Computed values

| Formula | Space group | Case | Functional | Remark | Result | measured |
|---|---|---|---|---|---|---|
| Ga$_{3}$PAs$_{2}$ | I$\bar{4}$m2, #119 | - | GGA-PBEsol | - | volume 21.8 Å³/atom | - |
| RuCu$_{3}$ intermetallic | Pmmm, #47 | - | MS2 | - | density of states within about 0.2 eV of the Fermi level 0.695 states/eV per atom; mean Fermi velocity 4.139 10⁵ m/s | - |
| Pb3Si3C2 | P3m1 | - | PET-OMat-S (machine-learned potential) | without LO-TO splitting | top optical phonon 858 cm-1 | - |
| Ga$_{2}$AlSbAs$_{2}$ | I$\bar{4}$m2, #119 | - | PBE+D4 | without LO-TO splitting | top optical phonon 362 cm-1 | - |
| yttrium iron silicide YFeSi | P4/nmm, #129 | - | PET-OMat-S (machine-learned potential) | - | energy of formation -0.64 eV/atom | - |
| PdIrAl$_{4}$ intermetallic | P4/mmm, #123 | - | PET-OMat-S (machine-learned potential) | - | elastic constant C44 47.42 GPa | - |
| cubic Cs$_{3}$AlF$_{6}$ | - | - | HSE | - | theoretical smallest direct gap 8.737 eV | - |
| SiO$_{2}$ | C2, #5 | - | HSE06@PBE | - | theoretical band gap 7.49 eV | SiO2 (amorphous, fused silica): band gap 9.0 eV (298 K) |
| titanium vanadium niobium oxide TiV$_{2}$NbO$_{8}$ | Cmmm, #65 | -1.5% (001) biaxial strain | GGA-PBE | - | density of states within about 0.4 eV of the Fermi level 0.433 states/eV per atom; spin polarisation near the Fermi level 93.52 %; largest spin moment on one atom 1.497 μB | - |
| KNaTa2O6 | P4/mmm | - | GGA-PBEsol | doubtful | hole mass (harmonic mean over directions) 1.536 m_e | - |
| Fe2NiSi | F-43m | - | PET-OMat-S (machine-learned potential) | - | volume 11.2 Å³/atom | - |
| InSb3Se4Te2 | - | sheet, on the lattice of BiSb3Se4Te2 | GGA-PBEsol | doubtful | electron affinity 4.94 eV | - |
| tungsten hafnium silicide W$_{5}$HfSi$_{9}$ | Fmm2, #42 | - | LDA | doubtful: it includes the strain energy of another functional's geometry | energy of formation -0.29 eV/atom | - |
| GeSi3 | Imm2 | +1.5% biaxial strain in the (010) plane, other dimensions held | PBE0@PBE | - | theoretical smallest direct gap 1.669 eV | - |
| PdNiGeSi | P4mm, #99 | -0.8% (100) biaxial strain | GGA-PBEsol | - | density of states within about 0.2 eV of the Fermi level 0.294 states/eV per atom; energy relative to the unstrained cell 0.535 meV/atom; mean in-plane stress, positive in tension -0.863 GPa | - |
| cobalt nickel silicide Co$_{3}$NiSi$_{8}$ | C2/m, #12 | -3.6% axial strain in the [001] direction | GGA-PBEsol | - | theoretical band gap 0.00 eV | - |